G0W0@ωB97X-D3(BJ)//ωB97X-D3(BJ) predicts that gaseous NF3 (name: nitrogen trifluoride) has a binding energy of occupied level 1 (counted from the highest, with levels of like energy grouped) of 13.7 eV, a binding energy of occupied level 2 (counted from the highest, with levels of like energy grouped) of 16.1 eV, a binding energy of occupied level 3 (counted from the highest, with levels of like energy grouped) of 16.5 eV and a binding energy of occupied level 4 (counted from the highest, with levels of like energy grouped) of 17.8 eV.